| Crystal | System | Method | Remark | Principal component of A(⁶⁷Zn) with the smallest absolute value [MHz] | Principal component of A(⁶⁷Zn) with the second-largest absolute value [MHz] | ⁶⁷Zn principal hyperfine coupling constant (largest in magnitude) [MHz] |
|---|---|---|---|---|---|---|
| ZnO | As substitutional on Zn, charge +2, spin 1/2, about C3v symmetry, nucleus: Zn with 4 O at 1.94 to 2.16 Å, 3.35 Å from the atom with the most spin, mean of 3 alike | HSE06 hybrid DFT | this charge is never the stable one; the isotropic part lacks core polarization | 1.78 | 1.97 | 2.61 |